Crystal	Symmetry	Theory	Remark	Net magnetic moment [μB per atom]
LiPbBr3	Cmcm	r²SCAN	-	0.00
Li2NaCl3	Cmc2_1, #36	r²SCAN	-	0.00
InHg2AgSe4	I-4, #82	r²SCAN+rVV10	-	0.00
C2N2SCl4	P2_1/m, #11	r²SCAN+D4	-	0.00
CsAg2F5	P-1	r²SCAN	-	0.00
InCuSe2	P4_12_12, #92	r²SCAN	-	0.00
BaI2O6	Fdd2, #43	GGA-PBE	-	0.00
MgSbS2Br	C2/m, #12	r²SCAN+rVV10	-	0.00
CsIO3	Pmn2_1, #31	r²SCAN	-	0.00
parkerite-type Bi2Ni3Se2	-	GGA-PBE	-	0.00
MnTiO5P	C2/c, #15	r²SCAN	-	0.00
PuMgCs2O6	I4/mmm, #139	r²SCAN	-	0.00
FeO	C2/c, #15	r²SCANh	-	0.00
HgCsSF	C2/m, #12	HSE	-	0.00
VKF3	Cmc2_1, #36	r²SCAN+U	-	0.00
HfBaN2	I-42d, #122	GGA-PBE	-	0.00
SrIrGe2As	I4mm	r²SCAN	-	0.00
CrLaSe3	Pnma, #62	GGA-PBE	-	0.00
Al3Fe2Y3O12	Ia-3d, #230	r²SCAN+U	-	0.00
MoVKF6	P4/nmm, #129	r²SCAN+U	-	0.00
Co3Ba2O7	P-42_1m, #113	r²SCAN+U	the magnetic order is undecided	0.00
AuLu	Cmcm, #63	GGA-PBE	-	0.00
Be2NpSi2	C2/m, #12	r²SCAN	the magnetic order is undecided	0.00
Th3NbSn2Ge3	P63/mcm	r²SCAN	-	0.00
ZrCdF6	Fm-3m, #225	HSE	-	0.00
NaGe2N3	Imm2	r²SCAN	-	0.00
IrRhO4	P-42_1m, #113	r²SCAN	the magnetic order is undecided	0.00
GaCoCe	C2/m, #12	r²SCAN	-	0.00
KNb3O8	Pmmn	r²SCAN+rVV10	-	0.00
Cs2Sn5Br12	Cmmm	r²SCAN+rVV10	-	0.00
Re2Th2O11	I4/mmm, #139	r²SCAN	-	0.00
MnNa6S4	P6_3mc, #186	r²SCAN	-	0.00